First-principles data

With LDA, we obtain for cubic Ti$_3$Ga(111) [No. 221] (d$_{slab}$ = 6.9 Å) an electron work function of 4.39 eV.
Calculations on tetragonal Sr$_2$La$_4$Sn$_3$O$_2$(101) [No. 139] (d$_{slab}$ = 14.5 Å) with r²SCAN+rVV10 yield an electron work function of 2.58 eV.
With LDA, we obtain for monoclinic ordered AlP$_{0.6}$As$_{0.4}$(100) [No. 5] (d$_{slab}$ = 4.4 Å) an electron work function of 4.94 eV.
With HISS, we obtain for orthorhombic Fe$_3$Al$_2$B$_2$(110) [No. 65] (d$_{slab}$ = 14.2 Å) (remark: doubtful) an electron work function of 4.35 eV.
With HISS, we obtain for tetragonal Pd$_3$Al(101) [No. 140] (d$_{slab}$ = 6.7 Å) an electron work function of 4.78 eV.
Calculations on orthorhombic Au$_2$Ag$_3$(010) [No. 43] (d$_{slab}$ = 10.5 Å) with HSE06 (remark: doubtful: a label or description may not fit the structure that was computed) yield an electron work function of 4.20 eV.
When Cu3Ge (ε1, orthorhombic, Pmmn) is measured, the work function is 4.47 eV (film, epitaxial on c-plane sapphire, average, calibrated against HOPG, KPFM). Calculations on the (311) surface of cubic copper germanide (Cu$_3$Ge) [No. 221] (d$_{slab}$ = 6.6 Å) with LDA yield an electron work function of 4.85 eV.
With r²SCAN, we obtain for a slab model of the (110) surface of BaCaZn (thickness ≈ 11 Å) an electron work function of 2.55 eV.
With N12, we obtain for monoclinic Ir$_3$Se$_2$Te$_4$(110) [No. 12] (d$_{slab}$ = 15.4 Å) an electron work function of 4.72 eV.
With r²SCAN, we obtain for a (001) film of MoIr2 (about 11 Å thick ({0001} on the underlying hexagonal axes), with Co for the outermost Ir) (remark: doubtful) an electron work function of 4.38 eV.
Calculations on a slab model of the (100) surface of HfRhPtIn (ca. 8 Å thick, outermost indium exchanged for lead) with HSE06 yield an electron work function of 4.32 eV.
Calculations on monoclinic ZrTa$_8$Nb$_2$(001) [No. 12] (d$_{slab}$ = 21.4 Å) with PBEsol yield an electron work function of 3.89 eV.
Calculations on tetragonal Sc$_4$FeZn$_3$(110) [No. 123] (d$_{slab}$ = 11.3 Å) with HSE06 (remark: doubtful) yield an electron work function of 3.83 eV.
Calculations on orthorhombic ordered Ta$_{0.5}$Nb$_{1.5}$C(100) [No. 31] (d$_{slab}$ = 9.2 Å) with LDA yield an electron work function of 3.38 eV.
Calculations on the (110) surface of Mg4Ag5Sn [P4/mmm] (4.8 Å film) with PBEsol yield an electron work function of 3.95 eV.
With r²SCAN, we obtain for tetragonal La$_2$Sc$_2$Ge$_2$N(100) [No. 139] (d$_{slab}$ = 10.9 Å) an electron work function of 3.08 eV.
Calculations on a slab model of the (001) surface of LaAlGe$_2$ (thickness ≈ 7 Å, indices referred to the ordered cell, Cu substituted for the outermost Al) with HSE06 (remark: doubtful: this k-mesh is coarse for a metal) yield an electron work function of 3.99 eV.
Calculations on tetragonal CaPdAuGa$_2$(100) [No. 129] (d$_{slab}$ = 4.2 Å) with HISS (remark: doubtful) yield an electron work function of 3.66 eV.
With PBEsol, we obtain for tetragonal CePdAl$_3$(100) [No. 107] (d$_{slab}$ = 6.4 Å) an electron work function of 4.04 eV.
Calculations on a (110) film of MgY2Au (about 8 Å thick, with Hg for the outermost Au) with PBEsol yield an electron work function of 3.84 eV.
With HSE06, we obtain for rocksalt gallium telluride(110) [No. 225] (d$_{slab}$ = 8.2 Å) (remark: doubtful) an electron work function of 4.69 eV.
Calculations on rhombohedral TiCrC(11$\bar{2}$0) [No. 160] (d$_{slab}$ = 8.9 Å) with HSE06 yield an electron work function of 3.24 eV.
With r²SCAN, we obtain for tetragonal Ta$_5$Nb$_2$(101) [No. 139] (d$_{slab}$ = 9.7 Å) an electron work function of 3.69 eV.
With r²SCAN+D3(BJ)-ATM, we obtain for trigonal Sc$_6$Sn$_2$O(0001) [No. 164] (d$_{slab}$ = 15.3 Å) an electron work function of 3.82 eV.